Calculated properties

crystal; case; functional; remark; thermodynamic charge-state transition energy (+1/0) measured from the valence band top of 4H-SiC [eV]; thermodynamic charge-state transition energy (0/-1) measured from the valence band top of 4H-SiC [eV]
C on Si's site with added H near the interface of SiO2 on the polar faces of 4H-SiC; 1.4 Å into the 4H-SiC from interface 2, the C face, (000-1), of 4H-SiC against SiO2; DFT (r2SCAN); "one site in one model; the same calculation in HSE06 missed its lab check"; 1.23; 2.32